| Formula | Space group | Case | measured | Method | Computed E_g [eV] |
|---|---|---|---|---|---|
| Ga1 Ti3 | Pmmn | (100) surface plane, film thickness 6.9 Å | - | HSE | 0.00 |
| mercury sulfide (HgS) | Pmn2₁ | (100) surface plane, film thickness 15.3 Å | bulk HgS (phase not stated): band gap = 2.0 eV (pigment vermilion) | r²SCAN | 1.13 |
| Au7 Cd2 Ga2 | C2/m | - | - | GGA-PBEsol | 0.00 |
| Al2 Ce1 Ge2 | P-3m1 | - | - | HSEsol | 0.00 |
| InGa3N2Sb2 | R3m | (11-20) surface, 7.6 Å film | - | HSE | 0.51 |
| Co3 Cr1 | - | (0001)-cut slab, roughly 8 Å in thickness, outermost Co sites occupied by Ir | - | HSE12 | 0.00 |
| Br4 H1 K5 | I4/mmm | - | - | HSE | 4.17 |
| SrCaYAgSe4 | P2/m | - | - | vdW-DF | 1.20 |
| ordered ZnSe₀.₆Te₀.₄ | R3m | (11-20) surface plane, film thickness 6.2 Å | - | HSE | 2.72 |
| Ta3CSe3 | R-3 | sheet, 1 layer | - | DFT-LDA | 0.00 |
| Ag3 Hg2 In3 Se4 Te4 | P2 | - | - | HSE | 0.63 |
| Fe1 Ga2 Y8 | C2/m | (110) surface plane, film thickness 9.5 Å | - | WC | 0.00 |
| Mg1 Zn2 Zr1 | - | (110)-cut slab, roughly 9 Å in thickness, outermost Mg sites occupied by Ag | - | HISS | 0.00 |
| Ag2HgSiSe3Te | Cm | (010) surface, 16.7 Å film | - | HISS+SOC | 1.77 |
| lithium tellurate (Li₂TeO₄) | P4₁22 | - | - | DD-PBE0 | 5.30 |
| O2 Zr3 | - | (10-11)-cut slab, approximately 12 Å thick | - | HSE | 0.00 |
| Al1 Au2 Ba6 | Fmmm | - | - | r2SCAN+SOC | 0.00 |
| Mo1 Si1 Ta1 | P-62m | (10-10) surface plane, film thickness 17.9 Å | - | HSE | 0.00 |
| B1 Br1 O3 Sn2 | P321 | - | - | LAK | 2.90 |
| Al5 Ni1 | P4/mmm | (110) surface plane, film thickness 3.9 Å | - | DFT-LDA | 0.00 |
| Au1 C2 Sb1 Ti4 | P-6m2 | (11-20) surface plane, film thickness 7.8 Å | - | HSE | 0.00 |
| SrCaMg8Ge6 | I4/mmm | - | - | HSE03 | 0.00 |
| Ba2CoNiGa4 | P-1 | - | - | HSE | 0.00 |
| Mn5 Nb4 Zr1 | P4/mmm | (101) surface plane, film thickness 6.0 Å | - | HSE | 0.00 |